First-principles data

When the reaction O-MoCl2(OH)2* + H2O → O-MoCl(OH)3* + HCl (co-reactant's ligand exchange; following O-H* + MoCl5 → O-MoCl4* + HCl and then O-MoCl4* + H2O → O-MoCl3(OH)* + HCl and then O-MoCl3(OH)* + H2O → O-MoCl2(OH)2* + HCl; the grafted Mo is bonded to one O of the surface) on SiO$_2$(101) surface (α-cristobalite) bearing 4.9 OH/nm² as single silanols (1.63 nm² simulation cell) is calculated with HSE06-D3(BJ)//r²SCAN+rVV10 (remark: r2SCAN+rVV10 missed its lab check on barriers; a lower path may exist; other bonds change too), the activation barrier (from the adsorbed state) is 0.66 eV, the transition-state energy (relative to the separated reactants) is -0.04 eV, the reverse barrier (from an intermediate) is 0.48 eV and the overall barrier (largest rise from any state to a later one, desorption included) is 0.98 eV.
We ran r2SCAN on one impact of a neutral 25 eV Ar atom on bare Ru(0001) surface (normal impact on a slab at 0 K, aimed 0.1 Å away from the topmost Ru, with a top Ru atom 0.10 Å off the incident axis and another Ru, 2.0 Å deep, 1.48 Å off it, taken when the force acting on the projectile is strongest) (remark: not checked against measurements; one trajectory, not a mean) and found that its potential energy (relative to the slab at rest and the projectile far away) is 18.84 eV.
When the elementary step SiHI* → SiI* + H* at the Ni/Si-terminated (111) surface of NiSi is calculated with harmonic transition-state theory on r²SCAN+rVV10//rev-vdW-DF2 (remark: the same calculation in rev-vdW-DF2 missed its lab check on barriers; the saddle has no imaginary mode on a rigid slab), the log10 of the forward rate constant in s⁻¹ (200 °C) is 7.0, the log10 of the forward rate constant in s⁻¹ (300 °C) is 8.0, the log10 of the forward rate constant in s⁻¹ (400 °C) is 8.6 and the log10 of the backward rate constant in s⁻¹ (300 °C, per site at unit coverages) is -1.3.
We ran r²SCAN+rVV10 on a free-standing (001) slab of polar orthorhombic (Pca21) HfO$_2$ with 6 cation layers (polarization along c, 1×2 surface cell, positive and negative polar surfaces bearing 2 OH⁻ and 2 H⁺ respectively, Al-doped (2 on Hf sites, with 1 O vacancy, per 52 Å² cell), dopants in the surface cation layer on the positive side) (remark: not checked against measurements; includes a lasting rearrangement of the host) and found that its mean effective coordination number of Al is 4.75, its mean bond length of Al is 1.844 Å, its mean Bader charge of Al is 2.50 e, its shortest distance from Al to Al is 5.21 Å, its shortest distance from Al to O vacancy is 2.50 Å and its mean change in the bond vectors far from the dopants is 0.01 Å.
When intact adsorbed SiCl4 on bare MgO(100) (coverage 0.71 per nm²) is calculated with r²SCAN on r²SCAN+rVV10 geometries (remark: a bond of the surface opens), the shift of the vacuum level by the adsorbate (relative to the adsorbate-free surface) is 0.88 eV.
We ran r²SCAN+rVV10 on a lone Ni atom on unsupported monolayer 1H-MoS$_2$ with one S vacancy on the upper face, under 6% in-plane biaxial tension (remark: not checked against measurements; assumes that the spin changes freely) and found that its barrier to pass through the sheet from where it lands (from above) is 0.70 eV and its barrier to pass through the sheet from where it lands (from below) is 0.38 eV.
We ran r2SCAN on an O atom (bonded to 3 In and 1 Ga; 3.30 Å from the defect) at interstitial H (charge -1; as a hydroxyl; nearest metals Zn at 2.5 Å, Ga at 2.5 Å, In at 2.7 Å, In at 2.8 Å and Ga at 3.0 Å) in amorphous In-Ga-Zn oxide (In:Ga:Zn = 3:2:1) (remark: such values missed their lab check; a learned potential made the glass; metals trap two of the electrons, and in HSE06 such forms are almost never as stable as charge +1) and found that its quadrupole coupling C_Q of ¹⁷O is 2.80 MHz and its field-gradient asymmetry η is 0.85.
When interstitial silicon in 4H-SiC [No. 186] (4H polytype, charge +3, spin 1/2, about C3v symmetry, nucleus: C with 4 Si at 1.88 to 1.90 Å, 4.47 Å from the atom with the most spin) is calculated with r²SCAN on HSE06 geometries (remark: this charge is never the stable one; in a test radical the isotropic part was over 25% off the all-electron value), the isotropic ¹³C hyperfine coupling a is 5.89 MHz and the axial ¹³C hyperfine coupling b (A∥ = a + 2b) is 0.33 MHz.
When the dissociative (e,2e) ionization of gas-phase Pd(PF$_3$)$_3$ to PF$_3$⁺ and neutral Pd(PF$_3$)$_2$ is calculated with r²SCAN-D4//ωB97X-D3(BJ) (remark: not checked against measurements), the thermochemical threshold energy at 0 K is 12.16 eV.
We ran r²SCAN-D4/SMD//B3LYP-D4 with no outer waters on the aqueous conversion of [RuF3(OH)3]²⁻ (octahedral, triplet) to [RuF3(OH)3]²⁻ (octahedral, singlet) (remark: not checked against measurements) and found that its standard Gibbs energy change at 25 °C is 74.3 kJ/mol.
We ran ωB97M-V/SMD//B3LYP-D4 on the second transition state in the aqueous oxidation of the Si-Si bond of SiH3-SiH3 (a cluster model of silicon) by H2O2 (3 further explicit waters, etchant at 1 mol/L, multistep oxidation; at this point: Si-O forms, Si-Si breaks, O-O breaks and H transfer) and found that its Si-Si Wiberg bond order (bond to the leaving group) is 0.75, its intrinsic atomic orbital charge on the central Si is 0.64 e and its intrinsic atomic orbital charge on the leaving Si is 0.32 e.
When an O atom (bonded to 3 Ga; 3.39 Å from the defect) at an O vacancy (charge 0; the missing O was bonded to 3 Ga; nearest metals Ga at 1.2 Å, Ga at 1.9 Å, Ga at 2.5 Å, Ga at 3.3 Å and Ga at 3.4 Å) in Ga$_2$O$_3$ in the amorphous phase is calculated with LAK on r²SCAN geometries (remark: such values missed their lab check; a learned potential made the glass; includes a lasting rearrangement of the glass), the quadrupole coupling C_Q of ¹⁷O is -5.46 MHz.
We ran HSE06 on hydrogen interstitial defect in a-In-Zn-O, In/Zn = 1/5 (remark: a learned potential made the glass; not checked against measurements; leaves out levels buried in the valence band; some of its traps are shallow in r2SCAN, and may ionise in a larger cell) and found that its standard deviation over sites of the filled Kohn-Sham defect level (charge -1, as a hydroxyl beside two trapped electrons) is 0.37 eV.
We ran r²SCAN-D4//ωB97X-D3(BJ) on the appearance of Al⁺ from gas-phase AlCl under electron impact (co-products: Cl + 2 e⁻) (remark: not checked against measurements) and found that its thermochemical threshold energy at 0 K is 11.31 eV.
We ran HSE06 on r²SCAN geometries on Mo-doped β-Ga$_2$O$_3$ (C2/m, 8.33% of Ga sites substituted, 3.2×10²¹ cm⁻³) (periodically repeated neutral dopants, site with 6 O neighbors, r2SCAN lattice constants of the pristine host, no SOC) (remark: not checked against measurements) and found that its mean energy of the minority-spin Mo d level in the conduction band (above the valence band edge) is 6.91 eV, its bottom of the minority-spin Mo d level in the conduction band (above the valence band edge) is 6.57 eV, its top of the minority-spin Mo d level in the conduction band (above the valence band edge) is 7.17 eV, its filling of the minority-spin Mo d level in the conduction band is 0.0 % and its share on Mo of the minority-spin Mo d level in the conduction band is 74 %.
We ran r²SCAN + T-matrix and Boltzmann transport on silicon-site lithium in β-Si$_3$N$_4$ (q = -3, defect density 1×10²⁰ cm⁻³, without phonon-carrier scattering, orientational average) (remark: this method missed its lab check on dopants that give free carriers; the defect's scattering is probably a little low; this method makes the pure crystal's conductivity far too high) and found that its lattice thermal conductivity at 200 K is 158 W/(m K), its lattice thermal conductivity at 400 K is 81.1 W/(m K) and its lattice thermal conductivity at 600 K is 56.1 W/(m K).
When the reaction Si-O + H2 → Si-H + H-O of one molecule with one Si-O bond in HfSiO$_4$ glass (at one 1.59 Å bond of the attacked SiO4 unit, selected for low transition-state energy, the leaving O bridging 1 Si and 1 Hf at an angle of 103°) is calculated with r²SCAN+rVV10 (remark: not checked against measurements; a learned potential made the glass; the search is unsure in glasses with a metal), the energy of the molecule beside the bond before it reacts (relative to the free gas and the empty glass) is 0.02 eV.
When gaseous MoCp2Cl (name: chlorobis(cyclopentadienyl)molybdenum) is calculated with PBE0-D3(BJ)//ωB97X-D3(BJ) (remark: not checked against measurements; a ground state's spin is unsure), the adiabatic ionization energy is 6.24 eV.
We ran LDA on wurtzite GaN co-doped with Mg (25% of cation sites) and W (8.33% of cation sites) (0 GPa, Ga$_{32}$Mg$_{12}$W$_4$N$_{48}$ quasirandom supercell, single configuration) (remark: not checked against measurements; the gap is narrow, which makes responses unsure) and found that its longitudinal sound speed along c at open circuit is 6.99 km/s.
We ran r²SCAN+rVV10//rev-vdW-DF2 on the reaction of adsorbed H$_2$O with adsorbed O to give 2 adsorbed OH on Ni(111) (remark: the same calculation in rev-vdW-DF2 missed its lab check; a lower minimum lies just before the saddle) and found that its activation barrier from the separately adsorbed reactants is 0.13 eV.
We ran PBEsol on the band of the Al-N stretch of NH2 bonded to Al and Hf (one mode per cell) at the reacting site after the step N-H* + HfCl4 → N-HfCl3* + HCl on AlN(10$\bar{1}$0) surface with each top-layer Al capped by one NH$_2$ and each top-layer N by one H (slab model with a cell area of 0.9 nm²) (remark: not checked against measurements; the product may have lower forms; less sure, as it couples to atoms that were held; rough, from few k-points) and found that its infrared intensity (per cell, summed over both in-plane directions) is 180 km/mol.
We ran r2SCAN on oxygen-site chlorine adjacent to hydrogen at an interstitial site in baddeleyite (ZrO$_2$) (C1-symmetric defect at the 3-fold O site, q = +2) and found that its bond length H-O (at the defect) is 0.974 Å, its distance H···O (to the nearest acceptor that the defect's H faces) is 1.96 Å and its net spin moment is 0 μB.
When hydrogen hopping between interstitial positions in trigonal C1 Ta2 [No. 164] is calculated with RPBE on rescaled r²SCAN geometries (remark: not checked against measurements), the migration barrier for diffusion in three dimensions (without zero-point energy) is 2.72 eV and the migration barrier for diffusion in three dimensions (with zero-point energy from r2SCAN) is 2.75 eV.
When the aqueous equilibrium C2H4O3 ⇌ C2H3O3⁻ + H⁺ (ligand, in any protonation state: glycolate) is calculated with LC-ωPBE-D3(BJ)/SMD//B3LYP-D4 with no outer waters and a literature proton hydration energy (remark: the same calculation in ωB97M-V/SMD missed its lab check; the method's mean absolute error on like measurements is 3.8 log units), the pKa at 25 °C is 5.9.